lead(II) chromate (#14); DFT-r2SCAN; elastic stiffness constant C$_{11}$ 110 GPa; elastic stiffness constant C$_{12}$ 20.4 GPa; elastic stiffness constant C$_{13}$ 30.8 GPa; elastic stiffness constant C$_{22}$ 86.7 GPa; elastic stiffness constant C$_{23}$ 34.4 GPa; elastic stiffness constant C$_{33}$ 69.5 GPa
LaCuSn3 (Cmmm); DFT-r2SCAN; CIE L* 80; CIELAB a* -1; yellowness (b*) 3; chroma C* 3